First-principles data

Compound & Symmetry & System & Method & Remark & Ballistic conductance Gb with EF shifted by -0.2 eV [G₀] & Ballistic conductance Gb with EF shifted by -0.1 eV [G₀] & Ballistic conductance Gb with EF shifted by +0.1 eV [G₀] & Ballistic conductance Gb with EF shifted by +0.2 eV [G₀] \\
\hline
wolfram & Im-3m, No. 229 & freestanding [110]-oriented nanowire, 0.8 nm in diameter,, temperature 300 K, axial current flow, 14 atoms in the 1D unit cell & PBEsol + non-self-consistent spin-orbit coupling on rescaled r2SCAN geometries & not checked against measurements; functionals differ widely on its moments; the k-mesh may miscount a channel & 4.02 & 4.02 & 3.60 & 4.98 \\